AlTaO4 (space group I41/a) / MACE-MPA-0 (machine-learned potential) / energy relative to the P2/c phase 45.05 meV atom⁻¹
hexagonal SiSn (space group P63/mmc) / optB88-vdW (remark: doubtful: it includes the strain energy of another functional's geometry) / energy relative to the P2/c phase 96.17 meV atom⁻¹
M'-type yttrium tantalate, input structure: Pc, No. 7 / SevenNet-l3i5+D3(BJ) (machine-learned potential) / energy relative to the P2/c phase 0.00 meV atom⁻¹
orthorhombic CoFe (space group Cmmm) / EAM (force field) / energy relative to the P2/c phase -3.19 meV atom⁻¹
hexagonal SnGe (space group P63mc) / GFN1-xTB (tight binding) / energy relative to the P2/c phase 141.0 meV atom⁻¹